Calculated properties

transition-state theory on ωB97M-V//r2SCAN+rVV10 run on dried a-SiO2 with strained, exposed Si sites and 1.4 free OH/nm², methoxo(methyl)bis(methylcyclopentadienyl)hafnium adsorbed, 1.45 nm² cell (remark: not checked against measurements; one patch of a glass that a learned potential made; the slab has a lower form) finished: Arrhenius Ea for molecular desorption at 250 °C = 2.22 eV, log10 k_des (k_des in s⁻¹) for desorption of the intact molecule at 150 °C = -4.6, log10 k_des (k_des in s⁻¹) for desorption of the intact molecule at 250 °C = 0.5, log10 k_des (k_des in s⁻¹) for desorption of the intact molecule at 350 °C = 3.9, log10 k_des (k_des in s⁻¹) for desorption of the intact molecule at 450 °C = 6.3